## Ta3W3Li4 (Amm2)
r²SCAN+D3(BJ) results
remark: doubtful: the cell and its end members may not have kept one structure
energy of mixing ΔE_mix (reference states: Ta3Li2 and W3Li2, both in space group I4/mmm): 42.42 meV per atom